Calculated properties

At the r2SCAN level, vanadium pentoxide (I4/mmm) (under 1.5 GPa pressure) shows an electronic DOS in a window of about ±0.2 eV centered on the Fermi energy of 0.257 states/eV per atom.
According to PBEsol, LaB6 (Pm-3m) has an electronic DOS in a window of about ±0.2 eV centered on the Fermi energy of 0.129 states/eV per atom, a Voigt–Reuss–Hill shear modulus of 134.3 GPa, a Young's modulus (Voigt–Reuss–Hill average) of 323.1 GPa, an elastic tensor component C<sub>11</sub> of 489.3 GPa, an elastic tensor component C<sub>12</sub> of 26.81 GPa and an elastic tensor component C<sub>44</sub> of 91.87 GPa. In the lab, it shows a Young's modulus of 479 GPa (CaB6 type), a C11 of 453.3 GPa (single crystal, 300 K, sound velocity), a C12 of 18.2 GPa (single crystal, 300 K, sound velocity) and a C44 of 90.1 GPa (single crystal, 300 K, sound velocity).